| formula | case | theory | H–N separation for the bond created by the reaction [Å] | H-N MBO (bond formed on reaction) |
|---|---|---|---|---|
| intermediate of the gas-phase protolysis Ti(N(CH3)2)3Cp + HI → Ti(N(CH3)2)2CpI + HN(CH3)2 | singlet spin state, no reacting bonds other than Ti–N (old) and H–N (new) | ωB97X-D3(BJ) | 1.05 | 0.79 |